DFT results

Task: estimate the BSE on r2SCAN result for trifluorosulfonium tetrafluoroborate (P31c, no. 159).
Answer: S K-edge linear dichroism 2.14 Mb and redshift of the first sulfur K-edge peak from the conduction band onset by the Bethe-Salpeter equation 7.9 eV